Task: estimate the r²SCAN result for the (010) face of C54 TiGe2 (space group Fddd) (10.7 Å slab).
Answer: E_surf 1.3 J/m^2

Task: estimate the PET-MAD-S 1.6 (machine-learned potential) result for the (110) face of Cs2 H6 Ir1 K1 (space group Fm-3m) (12.4 Å slab).
Answer: E_surf 0.3 J/m^2

Q: What does HSE give for the (100) face of double perovskite Sr2CuWO6 (10.7 Å slab) (remark: doubtful: it includes the strain energy of another functional's geometry)?
A: The E_surf is 1.0 J/m^2.

Q: What does optB88-vdW give for the (100) face of In1 Pd7 Sb2 (space group I4/mmm) (6.0 Å slab) (remark: doubtful: it includes the strain energy of another functional's geometry)?
A: The E_surf is 1.2 J/m^2.

Task: estimate the DFT-LDA result for the (100) face of Fe1 Li1 N1 (space group Pmn21) (4.3 Å slab) (remark: doubtful: it includes the strain energy of another functional's geometry).
Answer: E_surf 2.3 J/m^2

Q: What does r²SCAN give for the (10-10) face of rhombohedral GaF3 (5.8 Å slab)?
A: The E_surf is 0.9 J/m^2.

Q: What does r²SCAN+SOC give for the (100) face of Hf1 Si1 Ta1 (space group P4/nmm) (5.7 Å slab)?
A: The E_surf is 2.6 J/m^2.

Q: What does mBEEF give for the (110) face of Hf1 Mo1 Pd1 Ti1 (space group P4mm) (4.6 Å slab)?
A: The E_surf is 2.0 J/m^2.

Task: estimate the MACE-MPA-0 (machine-learned potential) result for the (110) face of Fe1 V2 W1 (space group Fm-3m) (8.3 Å slab).
Answer: E_surf 2.7 J/m^2

Task: estimate the PET-OMat-S (machine-learned potential) result for the (10-10) face of Ca1 Cd1 Pb1 (space group P-62m) (13.3 Å slab).
Answer: E_surf 0.6 J/m^2

Task: estimate the MACE-MPA-0 (machine-learned potential) result for the (110) face of Au2 Mg1 Sn1 (space group Fm-3m) (7.1 Å slab).
Answer: E_surf 0.4 J/m^2

Task: estimate the PET-OMat-S (machine-learned potential) result for the (10-10) surface of Ca2IrZn6 (space group P-3m1) (9.6 Å film).
Answer: E_surf 0.7 J/m^2